Task: estimate the DFT (PBEsol) result for P21/c Hf0.5Zr0.5O2 co-doped with 6.25% La on the cation sublattice and 3.12% H on the anion sublattice (zero stress, one Hf15Zr15La2O62H2 special quasirandom structure (SQS)) (remark: not checked against measurements).
Answer: shortest edge of the pseudocubic cell 5.141 Å, middle edge of the pseudocubic cell 5.223 Å and longest edge of the pseudocubic cell 5.296 Å

Q: What does harmonic transition-state theory on rev-vdW-DF2 give for AlH(CH3)2* → AlH(CH3)* + CH3* over IrAl(110) terminated by Al and Ir, F precoverage 9.8 nm⁻² (A = 1.02 nm²) (remark: this method missed its lab check on clean surfaces' barriers; the surface itself rearranges; the layer rearranges into a higher form than its reference, and a lower one may exist; an adsorbed state may be short-lived; the layer has a lower arrangement that the search missed; the saddle has no imaginary mode on a rigid slab; the search may have missed a lower arrangement of the layer; may include a further rebuilding of the surface)?
A: The log10 of the backward rate constant in s⁻¹ (300 °C, per site at unit coverages) is 7.1.

Task: estimate the RPBE on r2SCAN geometries result for Bi dissolved in dipalladium silicide (#189) (chemical-potential range limited by precipitation of the pure elements or by vacancies forming spontaneously, without other compounds as competing phases) (remark: the same calculation in r2SCAN missed its lab check; this route is in doubt).
Answer: equilibrium activation energy of diffusion by Pd vacancies, from its most stable site (Pd-rich) 4.68 eV and equilibrium activation energy of diffusion by Pd vacancies, from its most stable site (Si-rich) 1.19 eV

Q: What does LAK ΔSCF on r2SCAN geometries give for an added B atom (bonded to 2 O at 1.35 Å and 1 N at 1.44 Å; 1.2 Å outside the electrode's outer plane) at interstitial B (1.2 Å outside the electrode's outer plane) in a stack of monoclinic ZrO2(010) sandwiched between TiN(001) electrodes with an excess of 5.5 O atoms/nm² (remark: atoms' shifts narrowly missed their lab check; one small model of the interface; includes a wider rearrangement of the stack; the oxide's binding energies are probably too high)?
A: The core-level B 1s binding energy (from the Fermi level, calibrated to one measured line) is 191.47 eV.

Task: estimate the r2SCAN meta-GGA result for an O atom (bonded to 1 In, 1 Ga and 2 Zn at 1.89 to 2.20 Å) in amorphous 5:1:6 indium-gallium-zinc oxide (quenched structure 7, no defects) (remark: such values missed their lab check; a learned potential made the glass).
Answer: quadrupole coupling C_Q of ¹⁷O -1.92 MHz and field-gradient asymmetry η 0.31

Task: estimate the r2SCAN+rVV10 result for SiMe3(NMe2) adsorbed on Ge(110), with one H on each top Ge atom (molecularly adsorbed at 0.74 per nm²) (remark: not checked against measurements).
Answer: adsorption energy (negative if bound) -0.43 eV

Q: What does rev-vdW-DF2 give for the reaction Pt(cyclo[C(CH2)CHCHCHCH])* → Pt* + cyclo[C(CH2)CHCHCHCH]* on Pt(111)?
A: The Pt-C distance in the transition state (breaking bond) is 2.65 Å, the magnitude of the transition state's imaginary frequency (rigid slab) is 67 cm-1, the net Bader charge on the adsorbate in the transition state is 0.03 e and the zero-point correction to the forward barrier is -0.03 eV.

Task: estimate the LAK on r2SCAN geometries result for an O atom (neighbours Zn at 1.89 Å (which has 3 O), Zn at 1.95 Å (5 O), Zn at 1.98 Å (5 O); 3.06 Å from the defect) at interstitial H (charge -1; as H on metal; nearest metals Zn at 1.6 Å, Zn at 1.6 Å, Ga at 3.0 Å, Zn at 3.5 Å and Zn at 3.6 Å) in amorphous Ga-Zn oxide (Ga:Zn = 1:2) (remark: such values missed their lab check; a learned potential made the glass; usually not the lowest form at this charge; includes a lasting rearrangement of the glass).
Answer: quadrupole coupling C_Q of ¹⁷O 2.71 MHz and field-gradient asymmetry η 0.52